Computed values

According to HSE06, Ga₂AlNP₂ [Cm, No. 8] has a calculated widest band gap in the vicinity of the Fermi level of 0.752 eV and a calculated energy of the lowest unoccupied state relative to the highest occupied state of 0.752 eV.
At the PET-OMAD-S (machine-learned potential) level, the (100) face of HfAuAg [P4/nmm, No. 129] (film thickness 5.1 Å) shows an E_surf of 1.78 J/m^2.